Simulation summary

CuInSe2 in P3m1, +1% biaxial strain in the (0001) plane by PBEsol -> calculated energy band gap 0.00 eV; vs lab value: unstrained CuInSe2 (chalcopyrite, I-42d): band gap = 1.04 eV
HfZrTi2O8 in P-4m2, -2.4% biaxial strain in the (110) plane, other dimensions held by AM05 -> ΔE vs. the undeformed cell 18.18 meV atom⁻¹, average of the two in-plane principal stresses (tension taken as positive) -10.06 GPa
Ca3Hf3Pb2C2 in P-4m2 by PET-MAD-S 1.6 (machine-learned potential) -> atomic volume 21.1 Å^3/atom
SrAl2TiO6 in R32 by PBEsol -> softest optical mode frequency at q = 0 (negative if unstable) -326.7 1/cm
SnGeSi6 in P-42m by GW (G0W0@PBE) -> calculated minimum vertical band gap 0.573 eV
rhombohedral Bi, +1.5% biaxial strain in the (0001) plane, other dimensions held by PET-MAD-S 1.6 (machine-learned potential) -> ΔE vs. the undeformed cell 4.079 meV atom⁻¹, average of the two in-plane principal stresses (tension taken as positive) 1.149 GPa
HfZrNbN3 in I4mm, -0.8% biaxial strain in the (001) plane by PET-MAD-S 1.6 (machine-learned potential) -> ΔE vs. the undeformed cell 2.646 meV atom⁻¹, average of the two in-plane principal stresses (tension taken as positive) -4.746 GPa
SrAg4PbO4 in C2, +3% biaxial strain in the (010) plane, other dimensions held by HSE06 -> calculated minimum vertical band gap 3.070 eV